First-principles data

Compound & Case & Functional & Remark & Result \\
\hline
gaseous SbCl2(NMe2) & name: dichloro(dimethylamido)antimony & ωB97M-V//ωB97X-D3(BJ) & - & Sb 5p AO contribution to the excess-electron MO (optimized anion) 75 %; Cl 3p AO contribution to the excess-electron MO (optimized anion) 12 %; N 2p AO contribution to the excess-electron MO (optimized anion) 9 %; √⟨r²⟩ of the excess-electron orbital at the anion's equilibrium structure 2.0 Å \\
isolated Ge⁰–Sb⁰ atom pair & lowest-energy state found, with respect to the isolated atoms & scalar-relativistic LDA & not checked against measurements & pair potential V(r) at r = 1.3 Å 43.88 eV; pair potential V(r) at r = 1.4 Å 27.50 eV; pair potential V(r) at r = 1.5 Å 16.62 eV; pair potential V(r) at r = 1.6 Å 9.302 eV; pair potential V(r) at r = 1.8 Å 1.105 eV; pair potential V(r) at r = 2 Å -2.353 eV \\